Simulation summary

Compound, Symmetry, Functional, Volume [Å³/atom]
NaFe2As2, I4/mmm, r²SCAN, 19.5